First-principles data

With r2SCAN+rVV10 shifted to the HSE06 gap, we obtain for monoclinic Sr₂SnAsP (P2₁/m) a refractive index extrapolated to infinite wavelength of 3.06, a clamped-ion dielectric permittivity ε(∞) of 9.34, a n(589 nm) of 3.76, a birefringence in the long-wavelength limit of 0.343, a birefringence at 589 nm of 0.715 and an energy at which direct absorption first reaches 1 per micrometre of 1.16 eV.
Calculations on AuCl3 (P21/c) with r2SCAN+rVV10 shifted to the HSE06 gap yield a refractive index extrapolated to infinite wavelength of 2.21, a clamped-ion dielectric permittivity ε(∞) of 4.88, a n(589 nm) of 2.43, a birefringence in the long-wavelength limit of 0.398, a birefringence at 589 nm of 0.507 and an energy at which direct absorption first reaches 1 per micrometre of 2.63 eV.
With r2SCAN shifted to the HSE06 gap, we obtain for Ag2RuF6 (C2/m) a refractive index extrapolated to infinite wavelength of 1.82, a clamped-ion dielectric permittivity ε(∞) of 3.31, a n(589 nm) of 1.89, a birefringence in the long-wavelength limit of 0.043, a birefringence at 589 nm of 0.053 and an energy at which direct absorption first reaches 1 per micrometre of 2.50 eV.
With r2SCAN+rVV10 shifted to the HSE06 gap, we obtain for cubic CaSe₂ (Pa3̄) a refractive index extrapolated to infinite wavelength of 2.27, a clamped-ion dielectric permittivity ε(∞) of 5.17, a n(589 nm) of 2.41, an Abbe number of 11, an energy at which direct absorption first reaches 1 per micrometre of 3.16 eV and a calculated onset energy in excess of the band gap Eg of 0.06 eV.
Calculations on monoclinic RbPbCuCl₆ (C2) with r2SCAN+rVV10 shifted to the HSE06 gap yield a refractive index extrapolated to infinite wavelength of 2.11, a clamped-ion dielectric permittivity ε(∞) of 4.45, a n(589 nm) of 2.23, a birefringence in the long-wavelength limit of 0.332, a birefringence at 589 nm of 0.486 and an energy at which direct absorption first reaches 1 per micrometre of 0.99 eV.
Calculations on Gd2VO4(AsO4) (I-4m2) with r2SCAN shifted to the HSE06 gap yield a refractive index extrapolated to infinite wavelength of 1.93, a clamped-ion dielectric permittivity ε(∞) of 3.74, a n(589 nm) of 1.97, a birefringence in the long-wavelength limit of 0.129, a birefringence at 589 nm of 0.138 and an Abbe number of 35.
Calculations on CuMn2(AsO4)2 (P-1) with r2SCAN+U shifted to the HSE06 gap yield a refractive index extrapolated to infinite wavelength of 1.86, a clamped-ion dielectric permittivity ε(∞) of 3.48, a n(589 nm) of 1.94, a birefringence in the long-wavelength limit of 0.168, a birefringence at 589 nm of 0.250 and an Abbe number of 8.6.
With r2SCAN shifted to the HSE06 gap, we obtain for CsCaH2F (P4/mmm) a refractive index extrapolated to infinite wavelength of 1.68, a clamped-ion dielectric permittivity ε(∞) of 2.82, a n(589 nm) of 1.71, a birefringence in the long-wavelength limit of 0.005, a birefringence at 589 nm of 0.007 and an Abbe number of 29.
Calculations on orthorhombic CsHgNpS₃ (Cmcm) with r2SCAN+rVV10 shifted to the HSE06 gap yield a refractive index extrapolated to infinite wavelength of 2.34, a clamped-ion dielectric permittivity ε(∞) of 5.47, a n(589 nm) of 2.55, a birefringence in the long-wavelength limit of 0.249, a birefringence at 589 nm of 0.515 and an energy at which direct absorption first reaches 1 per micrometre of 2.27 eV.
Calculations on monoclinic BaMo₂O₃(PO₄)(P₂O₇) (Cc) with r2SCAN+U shifted to the HSE06 gap yield a refractive index extrapolated to infinite wavelength of 1.98, a clamped-ion dielectric permittivity ε(∞) of 3.90, a n(589 nm) of 2.56, a birefringence in the long-wavelength limit of 0.232, a birefringence at 589 nm of 1.061 and an energy at which direct absorption first reaches 1 per micrometre of 2.03 eV.
With r2SCAN+rVV10 shifted to the HSE06 gap, we obtain for tetragonal CsNa₂CrS₄ (I4̄2m) a refractive index extrapolated to infinite wavelength of 2.16, a clamped-ion dielectric permittivity ε(∞) of 4.68, a n(589 nm) of 2.43, a birefringence in the long-wavelength limit of 0.099, a birefringence at 589 nm of 0.285 and an energy at which direct absorption first reaches 1 per micrometre of 1.78 eV.
Calculations on triclinic C₂₀H₁₇ClN₂O₄ (P1) with r2SCAN+rVV10 shifted to the HSE06 gap yield a refractive index extrapolated to infinite wavelength of 1.81, a clamped-ion dielectric permittivity ε(∞) of 3.27, a n(589 nm) of 1.87, a birefringence in the long-wavelength limit of 0.256, a birefringence at 589 nm of 0.317 and an Abbe number of 17.
Calculations on rhombohedral YAlCO (R3̄m) with r2SCAN shifted to the HSE06 gap yield a refractive index extrapolated to infinite wavelength of 2.66, a clamped-ion dielectric permittivity ε(∞) of 7.06, a n(589 nm) of 3.18, a birefringence in the long-wavelength limit of 0.203, a birefringence at 589 nm of 0.448 and an energy at which direct absorption first reaches 1 per micrometre of 1.97 eV.
Calculations on Na2UO2Se2 (C2/m) with r2SCAN shifted to the HSE06 gap + SOC yield a refractive index extrapolated to infinite wavelength of 2.37, a clamped-ion dielectric permittivity ε(∞) of 5.59, a n(589 nm) of 2.83, a birefringence in the long-wavelength limit of 0.577, a birefringence at 589 nm of 0.960 and an energy at which direct absorption first reaches 1 per micrometre of 1.77 eV.
Calculations on K2TcBr5Cl (I4mm) with r2SCAN+rVV10 shifted to the HSE06 gap yield a refractive index extrapolated to infinite wavelength of 2.05, a clamped-ion dielectric permittivity ε(∞) of 4.20, a n(589 nm) of 2.21, a birefringence in the long-wavelength limit of 0.051, a birefringence at 589 nm of 0.074 and an energy at which direct absorption first reaches 1 per micrometre of 2.87 eV.
With r2SCAN shifted to the HSE06 gap, we obtain for HoWO4Cl (C2/m) a refractive index extrapolated to infinite wavelength of 1.89, a clamped-ion dielectric permittivity ε(∞) of 3.59, a n(589 nm) of 1.93, a birefringence in the long-wavelength limit of 0.097, a birefringence at 589 nm of 0.105 and an Abbe number of 36.
Calculations on rhombohedral CsAg₂YBr₆ (R3) with r2SCAN+rVV10 shifted to the HSE06 gap yield a refractive index extrapolated to infinite wavelength of 1.93, a clamped-ion dielectric permittivity ε(∞) of 3.74, a n(589 nm) of 1.99, a birefringence in the long-wavelength limit of 0.013, a birefringence at 589 nm of 0.016 and an Abbe number of 22.
Calculations on PbMgCo2F8 (P2/m) with r2SCAN+U shifted to the HSE06 gap yield a refractive index extrapolated to infinite wavelength of 1.59, a clamped-ion dielectric permittivity ε(∞) of 2.52, a n(589 nm) of 1.60, a birefringence in the long-wavelength limit of 0.029, a birefringence at 589 nm of 0.030 and an Abbe number of 49.
Calculations on Tl3PmDy2S6 (C2/m) with r2SCAN+rVV10 shifted to the HSE06 gap yield a refractive index extrapolated to infinite wavelength of 2.59, a clamped-ion dielectric permittivity ε(∞) of 6.73, a n(589 nm) of 2.78, a birefringence in the long-wavelength limit of 0.064, a birefringence at 589 nm of 0.081 and an energy at which direct absorption first reaches 1 per micrometre of 3.10 eV.
Calculations on trigonal PdTiTeO₆ (P3̄1c) with r2SCAN shifted to the HSE06 gap yield a refractive index extrapolated to infinite wavelength of 2.27, a clamped-ion dielectric permittivity ε(∞) of 5.15, a n(589 nm) of 2.40, a birefringence in the long-wavelength limit of 0.077, a birefringence at 589 nm of 0.063 and an Abbe number of 11.
With r2SCAN+rVV10 shifted to the HSE06 gap, we obtain for monoclinic Li₂ThTe₃ (C2/m) a refractive index extrapolated to infinite wavelength of 2.79, a clamped-ion dielectric permittivity ε(∞) of 7.81, a n(589 nm) of 3.25, a birefringence in the long-wavelength limit of 0.077, a birefringence at 589 nm of 0.108 and an energy at which direct absorption first reaches 1 per micrometre of 2.36 eV.
Calculations on Cs4PdP2Se8 (P21/c) with r2SCAN+rVV10 shifted to the HSE06 gap yield a refractive index extrapolated to infinite wavelength of 2.20, a clamped-ion dielectric permittivity ε(∞) of 4.83, a n(589 nm) of 2.36, a birefringence in the long-wavelength limit of 0.196, a birefringence at 589 nm of 0.262 and an energy at which direct absorption first reaches 1 per micrometre of 2.47 eV.
Calculations on orthorhombic K₃Fe₂Se₄ (Pnma) with r2SCAN+rVV10 shifted to the HSE06 gap yield a refractive index extrapolated to infinite wavelength of 2.20, a clamped-ion dielectric permittivity ε(∞) of 4.85, a n(589 nm) of 2.42, a birefringence in the long-wavelength limit of 0.242, a birefringence at 589 nm of 0.400 and an energy at which direct absorption first reaches 1 per micrometre of 2.53 eV.
With r2SCAN+rVV10 shifted to the HSE06 gap, we obtain for trigonal RbKNaAs (P3̄m1) a refractive index extrapolated to infinite wavelength of 2.56, a clamped-ion dielectric permittivity ε(∞) of 6.54, a n(589 nm) of 3.25, a birefringence in the long-wavelength limit of 0.057, a birefringence at 589 nm of 0.172 and an energy at which direct absorption first reaches 1 per micrometre of 0.97 eV.
Calculations on trigonal Tl₃V₅O₁₄ (P31m) with r2SCAN shifted to the HSE06 gap yield a refractive index extrapolated to infinite wavelength of 2.25, a clamped-ion dielectric permittivity ε(∞) of 5.07, a n(589 nm) of 2.39, a birefringence in the long-wavelength limit of 0.056, a birefringence at 589 nm of 0.127 and an Abbe number of 10.
With r2SCAN+rVV10 shifted to the HSE06 gap, we obtain for vacancy-ordered double perovskite cesium titanium(IV) bromide a refractive index extrapolated to infinite wavelength of 2.02, a clamped-ion dielectric permittivity ε(∞) of 4.08, a n(589 nm) of 2.17, an energy at which direct absorption first reaches 1 per micrometre of 2.87 eV, a calculated onset energy in excess of the band gap Eg of 0.16 eV and an energy at which direct absorption first reaches 10 per micrometre of 3.04 eV.
Calculations on cubic LiIrPbH₆ (F4̄3m) with r2SCAN shifted to the HSE06 gap yield a refractive index extrapolated to infinite wavelength of 2.32, a clamped-ion dielectric permittivity ε(∞) of 5.39, a n(589 nm) of 2.43, an Abbe number of 16, an energy at which direct absorption first reaches 1 per micrometre of 2.86 eV and a calculated onset energy in excess of the band gap Eg of 0.06 eV.
Calculations on tetragonal europium hydride chloride (EuHCl) (P4/nmm) with r2SCAN shifted to the HSE06 gap yield a refractive index extrapolated to infinite wavelength of 2.02, a clamped-ion dielectric permittivity ε(∞) of 4.09, a n(589 nm) of 2.16, a birefringence in the long-wavelength limit of 0.053, a birefringence at 589 nm of 0.115 and an energy at which direct absorption first reaches 1 per micrometre of 2.35 eV.
Calculations on C19H15N3 (P-1) with r2SCAN+rVV10 shifted to the HSE06 gap yield a refractive index extrapolated to infinite wavelength of 1.84, a clamped-ion dielectric permittivity ε(∞) of 3.40, a n(589 nm) of 1.91, a birefringence in the long-wavelength limit of 0.340, a birefringence at 589 nm of 0.400 and an Abbe number of 17.
Calculations on trigonal TlCdNpCl₆ (P3̄1c) with r2SCAN+rVV10 shifted to the HSE06 gap yield a refractive index extrapolated to infinite wavelength of 1.79, a clamped-ion dielectric permittivity ε(∞) of 3.20, a n(589 nm) of 1.83, a birefringence in the long-wavelength limit of 0.046, a birefringence at 589 nm of 0.058 and an Abbe number of 29.
Calculations on monoclinic TlFeScCl₆ (C2) with r2SCAN+U+rVV10 shifted to the HSE06 gap yield a refractive index extrapolated to infinite wavelength of 1.86, a clamped-ion dielectric permittivity ε(∞) of 3.45, a n(589 nm) of 1.91, a birefringence in the long-wavelength limit of 0.017, a birefringence at 589 nm of 0.020 and an Abbe number of 24.
With r2SCAN shifted to the HSE06 gap, we obtain for rhombohedral NaSmS₂ (R3̄m) a refractive index extrapolated to infinite wavelength of 2.23, a clamped-ion dielectric permittivity ε(∞) of 4.96, a n(589 nm) of 2.34, a birefringence in the long-wavelength limit of 0.119, a birefringence at 589 nm of 0.147 and an Abbe number of 14.